Computed values

| Crystal | Symmetry | Method | Remark | Excess enthalpy over a mechanical mixture of I-42d NaTaN2 and I-42d AgTaN2 [meV/atom] |
|---|---|---|---|---|
| NaAgTa2N4 | I-4 | r2SCAN | doubtful: it includes the strain energy of another functional's geometry | 1.256 |